Simulation summary

[LAK] trigonal Al2TaZr3C2 (P3m1), uniaxial [0001] strain of -0.75%: DOS near EF (about ±0.2 eV) = 0.335 states/eV per atom
[SCAN] MoPt2-type Ni2V, uniaxial [100] strain of +2%, laterally clamped: DOS near EF (about ±0.2 eV) = 0.866 states/eV per atom, average Fermi velocity = 3.387 10⁵ m/s
[GGA-PBE] rhombohedral AlIn (R-3m): DOS near EF (about ±0.2 eV) = 0.445 states/eV per atom, average Fermi velocity = 13.52 10⁵ m/s
[WC] Mo3Ge2Si4 (Fmm2): DOS near EF (about ±0.2 eV) = 0.102 states/eV per atom
[AM05] NbRuCo (Imma): DOS near EF (about ±0.2 eV) = 1.352 states/eV per atom
[vdW-DF-cx] triclinic CuC2N2S2 (P-1), under biaxial strain of +2% in the (010) plane, other dimensions fixed: DOS near EF (about ±0.2 eV) = 0.287 states/eV per atom, elastic strain energy = 1.058 meV per atom, ⟨σ∥⟩ (tension positive) = 0.532 GPa
[optB88-vdW] BeFeNi2 (P4/mmm), +1.5% biaxial strain in the (001) plane: DOS near EF (about ±0.2 eV) = 0.548 states/eV per atom, spin polarization near EF = -23.40 %, largest atomic spin magnetic moment = 2.674 μB
[DFT-LDA] Ge2VSbTe5 (P3m1), +0.8% biaxial strain in the (0001) plane: DOS near EF (about ±0.2 eV) = 0.449 states/eV per atom, spin polarization near EF = 91.04 %, largest atomic spin magnetic moment = 1.979 μB
[LAK] L12 Ni3Pt (Pm-3m): DOS near EF (about ±0.2 eV) = 1.153 states/eV per atom, spin polarization near EF = -75.83 %, largest atomic spin magnetic moment = 0.992 μB
[GGA-PBEsol] trigonal ZrSiGe2 (P3m1): DOS near EF (about ±0.2 eV) = 0.463 states/eV per atom
[optB88-vdW] rhombohedral Ni2As2S3Se3 (R3): DOS near EF (about ±0.2 eV) = 0.774 states/eV per atom
[MS2] SrInSi2 (P4/mmm), at 0.5 GPa: DOS near EF (about ±0.2 eV) = 0.428 states/eV per atom
[GGA-PBEsol] Co5Ag2Cu (P3m1), -0.75% biaxial strain in the (0001) plane: DOS near EF (about ±0.2 eV) = 0.817 states/eV per atom, spin polarization near EF = -59.86 %, largest atomic spin magnetic moment = 1.647 μB, elastic strain energy = 1.829 meV per atom, ⟨σ∥⟩ (tension positive) = -3.151 GPa
[r2SCAN+SOC] tetragonal Tc2ThSi2 (I4/mmm), under biaxial strain of +1.6% in the (001) plane, other dimensions fixed: DOS near EF (about ±0.2 eV) = 0.799 states/eV per atom, ⟨σ∥⟩ (tension positive) = 5.208 GPa
[LAK] orthorhombic WNbO4 (Cmmm), +2% isotropic strain within the (001) plane: DOS near EF (about ±0.2 eV) = 0.488 states/eV per atom
[PW91] trigonal NiPdCo (P3m1): DOS near EF (about ±0.2 eV) = 1.253 states/eV per atom, average Fermi velocity = 2.942 10⁵ m/s, spin polarization near EF = -72.17 %, largest atomic spin magnetic moment = 1.869 μB